DFT results

We ran HSE06 on ordered BaGa₀.₅Al₀.₅ (No. 160) and found that its softest optical mode frequency at q = 0 (negative if unstable) is 53.40 1/cm.

When La₂PtGa (No. 123) is calculated with PBEsol+SOC (remark: doubtful), the density of states N(E) averaged over approximately EF ± 0.2 eV is 0.620 states/eV per atom.

When Ga₂NP (No. 160) (+3% equibiaxial strain in (0001)) is calculated with BEEF-vdW, the strain energy is 17.26 meV atom⁻¹ and the direction-averaged in-plane stress σip (positive for tension) is 5.466 GPa.

We ran vdW-DF3-opt1 on TiMoCN (No. 119) and found that its formation enthalpy is -0.89 eV atom⁻¹.

We ran rev-vdW-DF2 on Zr3ScAg4 (I4mm) and found that its density of states N(E) averaged over approximately EF ± 0.2 eV is 0.628 states/eV per atom.

We ran PBEsol on AgIn₂Ga₃S₄Se₄ (No. 3) and found that its bulk modulus K is 37 GPa.

When Sc₂InN₃ (No. 71) (-0.8% equibiaxial strain in (010)) is calculated with PET-MAD-S 1.6 (machine-learned potential), the average lattice thermal conductivity at 300 K is 16.79 W/(m·K) and the average lattice thermal conductivity of the isotopically pure crystal at 300 K is 16.81 W/(m·K).

We ran r2SCAN on Ir₂PdGa₃ (No. 123) and found that its density of states N(E) averaged over approximately EF ± 0.2 eV is 0.221 states/eV per atom.

When YLaAl2Si2 (P-3m1) (on the lattice of CaLaAl2Si2) is calculated with LDA (VWN), the density of states N(E) averaged over approximately EF ± 0.2 eV is 0.310 states/eV per atom.

When SnZr₃CGe₃ (No. 156) is calculated with PBEsol, the density of states N(E) averaged over approximately EF ± 0.2 eV is 0.511 states/eV per atom.

We ran r2SCAN on Sn₃Ge₂C (No. 119) and found that its cell volume per atom is 24.1 Å3/atom.

When Sr₆Pb₂SO (No. 225) is calculated with LDA, the cell volume per atom is 29.5 Å3/atom.

We ran PBEsol on Mn₃FeNi₂Al₆ (No. 65) and found that its density ρ is 5.726 g/cm^3, its average nearest-neighbor distance is 2.475 Å, its a is 3.962 Å, its cell length b is 11.90 Å, its unit-cell edge length c is 6.151 Å and its mean Fe–neighbor distance (8 nearest neighbors) is 2.453 Å.

We ran MACE-MPA-0 (machine-learned potential) on Li₂BaHfO₄ (No. 121) and found that its elastic modulus C44 is 19.75 GPa, its Poisson's ratio (Voigt–Reuss–Hill average) is 0.309, its longitudinal wave velocity of the polycrystalline aggregate is 4.235 km/s, its transverse elastic wave velocity in the polycrystal is 2.226 km/s and its Debye temperature ΘD from the average sound velocity is 303.8 K.

We ran MACE-MPA-0 (machine-learned potential) on ordered InP₀.₄As₀.₆ (No. 119) (at the lattice parameters of In₅P₂Sb₃) (remark: without LO-TO splitting) and found that its ω_max(Γ) is 257 1/cm.

We ran optPBE-vdW on LaNiAl₄Ge₂ (No. 166) and found that its theoretical bandgap energy is 0.00 eV.